{"formula": "MgZr4Cu", "sg": "P4/mmm", "xc": "r²SCAN", "real dielectric function ε1(633 nm)": -5.4, "imaginary part of the relative permittivity at 633 nm": 23}
{"formula": "monoclinic Y6SnP3S2", "sg": "C2/m", "xc": "r²SCAN", "real dielectric function ε1(633 nm)": 4.3, "imaginary part of the relative permittivity at 633 nm": 6.0}